Calculated properties

[PET-OMAD-S (machine-learned potential)] Cu3Au2Sn in C2/m, #12, biaxially strained by -3% in the (010) plane, cell otherwise fixed: minimum optical phonon frequency ω_min at the Γ point (imaginary modes negative) = 84.93 1/cm